Computed values

## zirconium iridium boride (Zr₂Ir₆B) in P4/mmm, point defect W_{Zr}, site fraction 1/8
r2SCAN-L results
remark: doubtful: it includes the strain energy of another functional's geometry
substitution energy: 2.98 eV